reaction of the F⁻ anion with YF2(H2O)–OY(OH)2(H2O) (model compound for Y2O3) that cleaves the Y–O linkage in water, 3 additional explicit waters, etchant concentration 1 mol/L, via initial coordination of the entering group to the metal by ωB97M-V/C-PCM//B3LYP-D4 (remark: this method missed its lab check; the metal has fewer neighbors than in many solids, so may react far more easily than its film; the metal may hold too few waters; ωB97M-V's barriers on metals are below measured ones; forms with a further bridge, which can be much lower, were left out) → overall free-energy barrier ΔG‡ (25 °C, largest climb from the reactants or any earlier minimum) 53.5 kJ/mol, log10 of the Eyring rate constant per bond (s⁻¹) at 25 °C and 1 M etchant 3.4
m-HfO2, substitutional Sc on the Hf site complexed with substitutional Ta on the Hf site, minimum-energy configuration at every charge state by HSE06 (remark: not checked against measurements) → relaxation volume in charge state -1 with the Fermi level at the valence band maximum -1.2 Å³, Ω_rel for q = -1 with EF at the conduction-band minimum -1.2 Å³
zinc blende AlN co-doped with 25% Be and 25% Zr on the cation sites, zero pressure, one Al24Be12Zr12N48 SQS by r2SCAN+rVV10 (remark: not checked against measurements) → energy relative to the rock salt phase -85.6 meV per formula unit
a single Cr adatom at a close-packed step of Rh(100) by RPBE (remark: the same calculation in r2SCAN+rVV10 missed its lab check on barriers; functionals disagree on its spin) → upper-terrace surface diffusion activation energy, hop mechanism 0.666 eV, ledge diffusion barrier, hopping at the foot of the step 0.512 eV, step-down diffusion barrier via the hopping mechanism, relative to the upper-edge site 0.949 eV, Schwoebel barrier for hopping over the step edge (descent saddle less terrace saddle) 0.400 eV, step-descent barrier by exchange, from the upper step edge 0.615 eV, ΔEES for the exchange mechanism, ETS(descent) − ETS(terrace) 0.067 eV
Cd-substituted AlAs (F-43m, 3.12% Cd occupancy on the Al site, 6.8×10²⁰ cm⁻³), periodic dopants in charge state q = 0, undoped lattice parameters from r2SCAN, w/o SOC by r²SCAN (remark: not checked against measurements) → cell volume times rms matrix element of the dopant potential between valence states separated by 0.55 Å⁻¹ and lying 0.17 eV from the band edge 98 eV Å³
NiCl2* → NiCl* + Cl* on Al/Ni-terminated NiAl(110) with 7.5 preadsorbed CH3 per nm², simulation cell of 0.94 nm² in the surface plane by harmonic transition-state theory on r2SCAN+rVV10//rev-vdW-DF2 (remark: the same calculation in rev-vdW-DF2 missed its lab check on clean surfaces' barriers; the layer has a lower arrangement that the search missed; the saddle has no imaginary mode on a rigid slab; the layer rearranges into a higher form than its reference, and a lower one may exist; the barrier may be too low, as DFT didn't follow the whole path) → base-10 logarithm of the reaction probability per incident gas molecule at 300 °C, if not blocked by the layer 0.0
amorphous In-Ga oxide (In:Ga = 1:5), O atom (bonded to 1 In and 2 Ga; 3.79 Å from the defect) at interstitial H (charge -1; as H on metal; nearest metals Ga at 1.7 Å, In at 1.8 Å, Ga at 2.3 Å, In at 2.8 Å and Ga at 3.6 Å) by r²SCAN (remark: such values missed their lab check; a learned potential made the glass; usually not the lowest form at this charge) → oxygen-17 quadrupolar coupling C_Q 6.08 MHz, asymmetry parameter of the nuclear quadrupole interaction 0.25
N-terminated rock-salt TaN(111) / hcp Ru(0001) junction, lower crystal first, 3:4 ratio of surface cells, max. strain 0.2%, 30° between close-packed directions of adjacent crystals by PBEsol with spin–orbit coupling + Landauer transport (remark: the same calculation in r2SCAN missed its lab check on sharp joins of pure metals; an idealized interface; a layer is distorted or partly rebuilt) → area-normalized resistance 5.41 fΩ m², average interface reflection coefficient for electrons coming from the TaN below 89.5 %, average reflection probability R for electrons incident from the upper Ru side 90.0 %, Landauer conductance per unit area 0.1659 ×10¹⁵ S/m²
ZnGaInO4 (space group #10), Ga on the Zn site complexed with an In monovacancy, cation-ordered model, 6-fold O-coordinated In site, mean neighbour distance 2.19 Å, spin moment 2 μB at charge +2 and 1 μB at charge +1 by DD-r2SCAN (remark: the same atoms are lower as another defect; from an extrapolated curve; such barriers missed their lab check, and real ones can be far lower) → electron capture barrier Eb (classical, CCD, initial charge state q = +2) 0.46 eV, classical hole trapping barrier from configuration-coordinate potential energy curves, defect charge +1 before capture 0.00 eV
c-C(O)CH2CH2CCHCH2CH2CH/Pt(111) by RPBE//rev-vdW-DF2 (remark: the same calculation in rev-vdW-DF2 missed its lab check) → formation energy relative to H2O(g), CH4(g) and H2(g) 10.72 eV
Si adatom on Cu(100), 1.7 Si/nm², most stable site by rev-vdW-DF2 → height of Si relative to the top atomic plane of the clean surface 1.45 Å, d_min(Si–Cu) 2.32 Å, Bader net atomic charge Q(Si) 0.27 e
fluorinated rutile SnO2(110), with 9.3 F per nm², reaction Sn* + 4 F* + 3 CH3OH(g) → Sn vacancy + SnF(OCH3)3(g) + 3 HF(g) at a top Sn atom (originally bonded to 5 O and 1 F), 1.29 nm² cell by ωB97M-V//r2SCAN+rVV10 (remark: r2SCAN+rVV10 missed its lab check on which materials etch; sensitive to the slab's thickness; the last uptake includes an O atom's return to its site) → overall ΔE per removed atom 6.78 eV
α-cristobalite SiO2(101) slab bearing 4.9 single silanols (≡Si-OH) per square nanometer of surface, band of the B-O stretch of O bonded to B and Hf (mixed with the B-O stretch of O bonded to B and Si; one mode per cell) at the reacting site after the step B-O-H* + Hf(NMe2)4 → B-O-Hf(NMe2)3* + HNMe2 (earlier: BCl3 binds at O-H and loses Cl as HCl, then H2O replaces the grafted group's Cl with OH, releasing HCl (twice)), lateral cell size 1.6 nm² by r2SCAN+rVV10 (remark: such values missed their lab check in r2SCAN+rVV10; the product may have lower forms) → ν̃_harm 1375 1/cm, harmonic wavenumber after deuteration (H → D) 1363 1/cm
aqueous-phase oxidation of Si(SiH3)F2-SiH3 (a model cluster for silicon) by HO2⁻ at the Si-Si bond, 1 M etchant, +4 explicit H2O, multi-step oxidation by ωB97M-V/SMD//B3LYP-D4 (remark: this method missed its lab check; the change with temperature is unreliable; a deeper minimum may come first, from which it would be higher) → overall free-energy barrier ΔG‡ (80 °C, largest climb from the reactants or any earlier minimum) 35.2 kJ/mol, log10 of the Eyring rate constant per bond (s⁻¹) at 80 °C and 1 M etchant 7.7
a-In-Zn-O (cation ratio In:Zn = 5:1), In atom (with a share of the trapped electrons; neighbours O at 2.12, 2.13, 2.23 and 2.34 Å; nearest metal In at 2.90 Å; 1.53 Å from the defect) at an O vacancy (charge 0; the missing O was bonded to 3 In; nearest metals In at 1.5 Å, In at 1.9 Å, In at 2.7 Å, In at 2.8 Å and Zn at 2.9 Å) by HSE06 ΔSCF on r2SCAN geometries (remark: not checked against measurements; a learned potential made the glass) → In 3d XPS binding energy shift vs. the mean over In atoms in the defect-free film 0.19 eV
a free-standing (112) film of 8 cation layers cut from tetragonal (P42/nmc) Hf0.5Zr0.5O2, indexed on a 3.6 × 3.6 × 5.2 Å cell, Hf and Zr in alternate planes, with 3 × (O added as a peroxide) on each face per 37 Å² cell by r2SCAN on r2SCAN+rVV10 geometries (remark: not checked against measurements) → magnitude of the vacuum-level step across the film 0.17 eV
BClI2 + HI → BI3 + HCl (gas-phase protonolysis) by ωB97X-D3(BJ) → d(B-Cl) for the reacting bond of reactant 1 1.73 Å, Mayer bond order of the reacting B-Cl bond in the first reactant 1.36, Hirshfeld partial charge on the B atom of the first reactant 0.06 e, H–I interatomic distance for the bond undergoing reaction in the second reactant 1.61 Å, Mayer bond order in reactant 2 of the H–I bond involved in the reaction 0.99
θ-Al2O3 (space group #12), substitutional F on the O site complexed with substitutional Ga on the Al site, charge 0, spin 1/2, on the Al site with 4 O at a mean 1.77 Å and the O site with 3 Al at a mean 1.83 Å, about Cs symmetry, nucleus: Al with 6 O at 1.82 to 2.02 Å, 3.25 Å from the atom with the most spin, mean of 2 alike by PBEsol on HSE06 geometries (remark: this charge is never the stable one) → quadrupole coupling constant CQ(²⁷Al) -4.75 MHz, net unpaired spin inside the atomic Voronoi polyhedron 0.006 electrons
gaseous HfCl(NMe2), name: chloro(dimethylamido)hafnium by binary-encounter-Bethe (BEB) theory on G0W0 levels//ωB97X-D3(BJ) (remark: not checked against measurements; the spin-orbit correction may lower a closed shell slightly too much) → total ionisation cross section σ_ion for 50 eV electrons 17.3 Å², total ionisation cross section σ_ion for 70 eV electrons 17.7 Å², total ionisation cross section σ_ion for 100 eV electrons 16.8 Å², total ionisation cross section σ_ion for 200 eV electrons 13.0 Å², total ionisation cross section σ_ion for 500 eV electrons 7.45 Å², total ionisation cross section σ_ion for 1000 eV electrons 4.48 Å²
intergranular diffusion of Mg along the Σ5 (310)[001] symmetrical tilt boundary in fcc Al by PBEsol (remark: the same calculation in r2SCAN missed its lab check) → migration energy of the Mg–vacancy pair on Al sites along [001] 0.75 eV, migration energy of the Mg–vacancy pair on Al sites along [1-30] 0.92 eV, migration activation energy Em of interstitial(cy) Mg parallel to [001] 0.88 eV, migration activation energy Em of interstitial(cy) Mg parallel to [1-30] 1.01 eV
the aqueous conversion of [MoO3(C6H5O3)(H2O)]⁻ (octahedral, singlet, ligand bound by 1 carbonyl O and 1 phenolic O) to [MoO3(C6H5O3)]⁻ (trigonal bipyramidal, singlet, ligand bound by 1 carbonyl O and 1 phenolic O), balanced by liquid water; ligand, in any protonation state: maltolate by ωB97M-V/SMD//B3LYP-D4 with 12 explicit outer waters and a learned potential's vibrations (remark: not checked against measurements; unsure by about 10 kJ/mol) → standard Gibbs energy change (ΔG°, 25 °C) 1.0 kJ/mol
O-vacancy defect close to the Al2O3 (amorphous)/ZnO(11-20) heterointerface, distance into ZnO from interface 1: 0.5 Å, first coordination shell of 1 Al and 3 Zn by HISS (remark: one site in one model; a metastable level in HSE06; the same calculation in HSE06 missed its lab check) → +2/+1 trap level above the ZnO valence band edge 2.92 eV, +1/0 trap level above the ZnO valence band edge 2.56 eV
amorphous Ga2O3, O atom (bonded to 3 Ga; 3.33 Å from the defect) (the higher in coupling of 2 such) at an O vacancy holding one H (charge +1; as H on metal; the missing O was bonded to 3 Ga; nearest metals Ga at 1.8 Å, Ga at 2.1 Å, Ga at 2.4 Å, Ga at 3.2 Å and Ga at 3.5 Å) by HSE06 on r2SCAN geometries (remark: such values missed their lab check; a learned potential made the glass) → oxygen-17 quadrupolar coupling C_Q 5.11 MHz
amorphous In-Ga-Zn oxide (In:Ga:Zn = 10:1:1), O atom (bonded to 4 In; 2.82 Å from the defect) at an O vacancy holding one H (charge -1; as H on metal; the missing O was bonded to 4 In; nearest metals In at 2.0 Å, In at 2.5 Å, In at 2.5 Å, Ga at 2.7 Å and In at 3.2 Å) by r²SCAN (remark: not checked against measurements; a learned potential made the glass; it may ionize in a larger cell; metals trap two of the electrons, and in HSE06 such forms are almost never as stable as charge +1; includes a lasting rearrangement of the glass; without the cell's charged background, about 0.2 eV higher per unit of positive charge; with the core hole its sign may differ) → initial-state chemical shift of the O 1s binding energy from its mean in the defect-free film 0.01 eV, change in the atom's initial-state O 1s binding energy on introducing the defect -0.24 eV